Relaxed structures from a DFT study of the reaction SiH4(g) + NH2* → NH(SiH3)* + H2(g) (exchange with a surface group; the two bonds swap partners) at a surface Al atom on otherwise clean AlN(10-10)

They can include metastable forms and reference structures, such as a clean host or a free molecule. Learned potentials proposed many of the starting structures, and made any amorphous part.

A slab (Al48H23N49Si), relaxed in r2SCAN+rVV10 with the first 48 atoms held:
121
Lattice="12.4152 0 0 0 9.9456 0 0 0 25" pbc="T T F"
H 0 4.48 6
H 3.104 4.48 6
H 6.208 4.48 6
H 9.311 4.48 6
H 0 9.453 6
H 3.104 9.453 6
H 6.208 9.453 6
H 9.311 9.453 6
H 0 2.213 6.542
H 3.104 2.213 6.542
H 6.208 2.213 6.542
H 9.311 2.213 6.542
H 0 7.186 6.542
H 3.104 7.186 6.542
H 6.208 7.186 6.542
H 9.311 7.186 6.542
Al 0 0 7.501
Al 3.104 0 7.501
Al 6.208 0 7.501
Al 9.311 0 7.501
N 0 1.898 7.501
N 3.104 1.898 7.501
N 6.208 1.898 7.501
N 9.311 1.898 7.501
Al 0 4.973 7.501
Al 3.104 4.973 7.501
Al 6.208 4.973 7.501
Al 9.311 4.973 7.501
N 0 6.871 7.501
N 3.104 6.871 7.501
N 6.208 6.871 7.501
N 9.311 6.871 7.501
Al 1.552 2.486 8.397
Al 4.656 2.486 8.397
Al 7.76 2.486 8.397
Al 10.863 2.486 8.397
N 1.552 4.385 8.397
N 4.656 4.385 8.397
N 7.76 4.385 8.397
N 10.863 4.385 8.397
Al 1.552 7.459 8.397
Al 4.656 7.459 8.397
Al 7.76 7.459 8.397
Al 10.863 7.459 8.397
N 1.552 9.357 8.397
N 4.656 9.357 8.397
N 7.76 9.357 8.397
N 10.863 9.357 8.397
N 1.554 1.878 10.174
N 4.655 1.876 10.17
N 7.753 1.883 10.185
N 10.87 1.88 10.186
Al 1.548 4.93 10.195
Al 4.656 4.941 10.184
Al 7.76 4.933 10.196
Al 10.866 4.933 10.201
N 1.551 6.842 10.177
N 4.659 6.849 10.177
N 7.757 6.844 10.181
N 10.862 6.845 10.179
Al 1.548 9.918 10.194
Al 4.654 9.919 10.19
Al 7.762 9.918 10.196
Al 10.866 9.915 10.199
Al 3.1 7.458 11.033
Al 6.21 7.463 11.037
Al 9.314 7.454 11.048
Al 12.414 7.455 11.048
Al 0.018 2.476 11.077
Al 3.106 2.47 11.068
Al 6.186 2.47 11.067
Al 9.316 2.48 11.052
N 0.002 4.363 11.089
N 3.12 4.365 11.079
N 6.194 4.364 11.096
N 9.305 4.367 11.095
N 0 9.34 11.088
N 3.104 9.335 11.074
N 6.208 9.343 11.086
N 9.31 9.339 11.089
N 3.106 1.873 12.846
N 0.017 1.857 12.908
N 6.19 1.877 12.892
N 9.315 1.856 12.889
Al 3.053 4.917 12.894
Al 6.246 4.928 12.913
N -0.001 6.817 12.876
N 3.117 6.814 12.872
N 6.201 6.823 12.887
N 9.306 6.824 12.885
Al 3.087 9.926 12.928
Al 6.213 9.924 12.948
Al 0.011 4.911 12.965
Al 9.316 4.923 12.969
Al 0.004 9.904 12.969
Al 9.316 9.901 12.962
Al 7.755 2.587 13.519
Al 10.877 2.589 13.538
Al 1.553 7.551 13.519
Al 4.65 7.61 13.478
Al 7.759 7.576 13.521
Al 10.867 7.559 13.526
Al 1.581 2.551 13.68
N 1.565 4.344 13.722
N 4.655 4.33 13.733
N 7.752 4.341 13.743
N 10.865 4.341 13.731
N 1.561 9.296 13.711
N 4.649 9.346 13.712
N 7.755 9.323 13.726
N 10.863 9.307 13.727
Al 4.621 2.43 13.767
H 4.615 4.622 14.711
H 1.906 1.923 15.296
H 4.333 0.909 15.576
N 4.33 1.933 15.572
H 5.056 2.211 16.23
Si 2.605 2.624 16.543
H 3.311 3.94 16.564
H 1.238 3.1 16.978
H 2.92 1.668 17.639

A slab (Al48H23N49Si), relaxed in r2SCAN+rVV10 with the first 48 atoms held:
121
Lattice="12.4152 0 0 0 9.9456 0 0 0 25" pbc="T T F"
H 0 4.48 6
H 3.104 4.48 6
H 6.208 4.48 6
H 9.311 4.48 6
H 0 9.453 6
H 3.104 9.453 6
H 6.208 9.453 6
H 9.311 9.453 6
H 0 2.213 6.542
H 3.104 2.213 6.542
H 6.208 2.213 6.542
H 9.311 2.213 6.542
H 0 7.186 6.542
H 3.104 7.186 6.542
H 6.208 7.186 6.542
H 9.311 7.186 6.542
Al 0 0 7.501
Al 3.104 0 7.501
Al 6.208 0 7.501
Al 9.311 0 7.501
N 0 1.898 7.501
N 3.104 1.898 7.501
N 6.208 1.898 7.501
N 9.311 1.898 7.501
Al 0 4.973 7.501
Al 3.104 4.973 7.501
Al 6.208 4.973 7.501
Al 9.311 4.973 7.501
N 0 6.871 7.501
N 3.104 6.871 7.501
N 6.208 6.871 7.501
N 9.311 6.871 7.501
Al 1.552 2.486 8.397
Al 4.656 2.486 8.397
Al 7.76 2.486 8.397
Al 10.863 2.486 8.397
N 1.552 4.385 8.397
N 4.656 4.385 8.397
N 7.76 4.385 8.397
N 10.863 4.385 8.397
Al 1.552 7.459 8.397
Al 4.656 7.459 8.397
Al 7.76 7.459 8.397
Al 10.863 7.459 8.397
N 1.552 9.357 8.397
N 4.656 9.357 8.397
N 7.76 9.357 8.397
N 10.863 9.357 8.397
N 1.559 1.881 10.179
N 4.652 1.875 10.169
N 7.754 1.882 10.179
N 10.867 1.88 10.185
Al 1.552 4.93 10.196
Al 4.655 4.94 10.185
Al 7.76 4.931 10.195
Al 10.864 4.933 10.201
N 1.552 6.843 10.177
N 4.656 6.848 10.177
N 7.759 6.843 10.178
N 10.862 6.846 10.178
Al 1.551 9.921 10.193
Al 4.655 9.918 10.192
Al 7.76 9.919 10.195
Al 10.864 9.915 10.198
Al -0.001 7.453 11.043
Al 3.101 7.46 11.033
Al 6.211 7.461 11.034
Al 9.312 7.455 11.045
Al 0.014 2.48 11.065
Al 3.116 2.469 11.082
Al 6.188 2.469 11.065
Al 9.307 2.479 11.053
N 0.003 4.367 11.092
N 3.118 4.365 11.087
N 6.194 4.365 11.09
N 9.307 4.366 11.095
N 0.002 9.339 11.088
N 3.101 9.339 11.083
N 6.208 9.339 11.082
N 9.311 9.341 11.089
N 0.012 1.86 12.894
N 3.119 1.878 12.877
N 6.192 1.874 12.862
N 9.306 1.858 12.894
Al 3.058 4.916 12.905
Al 6.245 4.922 12.907
N 0.001 6.822 12.878
N 3.11 6.818 12.875
N 6.203 6.819 12.879
N 9.307 6.823 12.882
Al 3.099 9.933 12.941
Al 6.213 9.929 12.947
Al 0.008 4.915 12.967
Al 9.311 4.919 12.969
Al 9.312 9.903 12.963
Al 12.414 9.907 12.955
Al 7.734 2.58 13.539
Al 10.869 2.591 13.527
Al 1.553 7.566 13.51
Al 4.655 7.606 13.471
Al 7.757 7.573 13.517
Al 10.864 7.563 13.52
Al 1.577 2.561 13.633
N 1.561 4.344 13.736
N 4.655 4.337 13.73
N 7.75 4.34 13.74
N 10.865 4.342 13.735
N 1.555 9.316 13.731
N 4.654 9.339 13.709
N 7.754 9.319 13.724
N 10.865 9.312 13.728
Al 4.66 2.419 13.837
H 4.649 4.63 14.709
H 1.605 1.884 15.347
N 4.659 2.019 15.602
H 4.869 1.08 15.906
H 2.827 9.81 16.203
H 4.863 2.668 16.347
Si 1.728 0.812 16.408
H 0.391 0.182 16.477
H 1.948 1.641 17.62

A slab (Al48H23N49Si), relaxed in r2SCAN+rVV10 with the first 48 atoms held:
121
Lattice="12.4152 0 0 0 9.9456 0 0 0 25" pbc="T T F"
H 0 4.48 6
H 3.104 4.48 6
H 6.208 4.48 6
H 9.311 4.48 6
H 0 9.453 6
H 3.104 9.453 6
H 6.208 9.453 6
H 9.311 9.453 6
H 0 2.213 6.542
H 3.104 2.213 6.542
H 6.208 2.213 6.542
H 9.311 2.213 6.542
H 0 7.186 6.542
H 3.104 7.186 6.542
H 6.208 7.186 6.542
H 9.311 7.186 6.542
Al 0 0 7.501
Al 3.104 0 7.501
Al 6.208 0 7.501
Al 9.311 0 7.501
N 0 1.898 7.501
N 3.104 1.898 7.501
N 6.208 1.898 7.501
N 9.311 1.898 7.501
Al 0 4.973 7.501
Al 3.104 4.973 7.501
Al 6.208 4.973 7.501
Al 9.311 4.973 7.501
N 0 6.871 7.501
N 3.104 6.871 7.501
N 6.208 6.871 7.501
N 9.311 6.871 7.501
Al 1.552 2.486 8.397
Al 4.656 2.486 8.397
Al 7.76 2.486 8.397
Al 10.863 2.486 8.397
N 1.552 4.385 8.397
N 4.656 4.385 8.397
N 7.76 4.385 8.397
N 10.863 4.385 8.397
Al 1.552 7.459 8.397
Al 4.656 7.459 8.397
Al 7.76 7.459 8.397
Al 10.863 7.459 8.397
N 1.552 9.357 8.397
N 4.656 9.357 8.397
N 7.76 9.357 8.397
N 10.863 9.357 8.397
N 1.557 1.881 10.18
N 4.656 1.874 10.166
N 7.755 1.881 10.179
N 10.863 1.879 10.185
Al 1.553 4.933 10.195
Al 4.655 4.942 10.185
Al 7.759 4.933 10.195
Al 10.863 4.934 10.201
N 1.554 6.845 10.179
N 4.655 6.848 10.175
N 7.757 6.844 10.179
N 10.863 6.846 10.179
Al 1.553 9.917 10.196
Al 4.656 9.915 10.193
Al 7.759 9.917 10.195
Al 10.863 9.913 10.199
Al 0.001 7.455 11.044
Al 3.107 7.462 11.043
Al 6.204 7.461 11.042
Al 9.311 7.455 11.044
Al 0.007 2.479 11.054
Al 3.123 2.467 11.069
Al 6.19 2.468 11.066
Al 9.303 2.479 11.055
N 0.004 4.366 11.095
N 3.117 4.363 11.089
N 6.194 4.363 11.087
N 9.308 4.365 11.095
N 0.001 9.34 11.089
N 3.104 9.341 11.083
N 6.208 9.339 11.082
N 9.31 9.34 11.09
N 0.008 1.858 12.895
N 3.124 1.873 12.869
N 6.19 1.871 12.86
N 9.301 1.858 12.897
Al 3.064 4.926 12.904
Al 6.247 4.926 12.903
N 0.002 6.823 12.881
N 3.11 6.821 12.874
N 6.201 6.82 12.874
N 9.31 6.822 12.88
Al 3.106 9.924 12.947
Al 6.207 9.923 12.945
Al 0.002 4.92 12.969
Al 9.309 4.919 12.968
Al 0.003 9.902 12.963
Al 9.308 9.902 12.965
Al 1.581 2.58 13.542
Al 7.727 2.579 13.547
Al 10.863 2.591 13.531
Al 1.555 7.57 13.51
Al 4.656 7.576 13.544
Al 7.756 7.57 13.508
Al 10.863 7.566 13.52
N 1.561 4.34 13.74
N 4.655 4.338 13.725
N 7.75 4.341 13.739
N 10.863 4.342 13.737
N 1.56 9.316 13.724
N 4.657 9.332 13.715
N 7.751 9.315 13.726
N 10.863 9.315 13.728
Al 4.662 2.422 13.835
H 4.658 4.627 14.704
H 4.625 6.974 15.372
N 4.712 2.046 15.595
H 4.748 1.1 15.939
H 4.685 2.694 16.365
H 3.399 8.836 16.356
H 5.911 8.778 16.393
Si 4.636 8.045 16.461
H 4.601 7.175 17.668

A slab (Al48H21N49Si), relaxed in r2SCAN+rVV10 with the first 48 atoms held:
119
Lattice="12.4152 0 0 0 9.9456 0 0 0 25" pbc="T T F"
H 0 4.48 6
H 3.104 4.48 6
H 6.208 4.48 6
H 9.311 4.48 6
H 0 9.453 6
H 3.104 9.453 6
H 6.208 9.453 6
H 9.311 9.453 6
H 0 2.213 6.542
H 3.104 2.213 6.542
H 6.208 2.213 6.542
H 9.311 2.213 6.542
H 0 7.186 6.542
H 3.104 7.186 6.542
H 6.208 7.186 6.542
H 9.311 7.186 6.542
Al 0 0 7.501
Al 3.104 0 7.501
Al 6.208 0 7.501
Al 9.311 0 7.501
N 0 1.898 7.501
N 3.104 1.898 7.501
N 6.208 1.898 7.501
N 9.311 1.898 7.501
Al 0 4.973 7.501
Al 3.104 4.973 7.501
Al 6.208 4.973 7.501
Al 9.311 4.973 7.501
N 0 6.871 7.501
N 3.104 6.871 7.501
N 6.208 6.871 7.501
N 9.311 6.871 7.501
Al 1.552 2.486 8.397
Al 4.656 2.486 8.397
Al 7.76 2.486 8.397
Al 10.863 2.486 8.397
N 1.552 4.385 8.397
N 4.656 4.385 8.397
N 7.76 4.385 8.397
N 10.863 4.385 8.397
Al 1.552 7.459 8.397
Al 4.656 7.459 8.397
Al 7.76 7.459 8.397
Al 10.863 7.459 8.397
N 1.552 9.357 8.397
N 4.656 9.357 8.397
N 7.76 9.357 8.397
N 10.863 9.357 8.397
N 1.554 1.88 10.174
N 4.653 1.876 10.171
N 7.752 1.882 10.184
N 10.867 1.88 10.185
Al 1.55 4.931 10.195
Al 4.655 4.94 10.184
Al 7.76 4.931 10.196
Al 10.866 4.933 10.201
N 1.552 6.844 10.177
N 4.658 6.848 10.177
N 7.759 6.843 10.179
N 10.863 6.846 10.179
Al 1.55 9.919 10.194
Al 4.653 9.918 10.191
Al 7.762 9.918 10.194
Al 10.866 9.915 10.199
Al 0 7.456 11.047
Al 3.101 7.46 11.033
Al 6.211 7.462 11.035
Al 9.313 7.455 11.046
Al 0.015 2.478 11.07
Al 3.106 2.472 11.07
Al 6.186 2.467 11.071
Al 9.311 2.479 11.052
N 0.003 4.365 11.091
N 3.119 4.366 11.082
N 6.193 4.362 11.093
N 9.307 4.366 11.095
N 0.002 9.341 11.09
N 3.104 9.338 11.079
N 6.209 9.342 11.082
N 9.311 9.34 11.088
N 0.011 1.858 12.902
N 3.1 1.881 12.852
N 6.192 1.872 12.89
N 9.308 1.856 12.891
Al 3.055 4.917 12.899
Al 6.245 4.922 12.908
N 0.001 6.821 12.877
N 3.114 6.815 12.873
N 6.203 6.817 12.881
N 9.309 6.823 12.882
Al 3.093 9.933 12.938
Al 6.216 9.92 12.944
Al 0.01 4.915 12.964
Al 9.314 4.922 12.967
Al 0.005 9.905 12.968
Al 9.315 9.9 12.962
Al 7.748 2.586 13.534
Al 10.87 2.59 13.53
Al 1.555 7.56 13.517
Al 4.653 7.603 13.472
Al 7.76 7.569 13.52
Al 10.867 7.562 13.522
Al 1.569 2.559 13.659
N 1.562 4.348 13.728
N 4.653 4.329 13.734
N 7.752 4.343 13.739
N 10.865 4.342 13.733
N 1.562 9.306 13.721
N 4.656 9.337 13.704
N 7.756 9.316 13.723
N 10.865 9.31 13.728
Al 4.634 2.421 13.791
H 4.658 4.612 14.716
H 1.729 1.99 15.404
H 4.673 0.908 15.586
N 4.435 1.901 15.556
Si 2.977 2.187 16.349
H 2.795 3.595 16.761
H 2.639 1.238 17.433
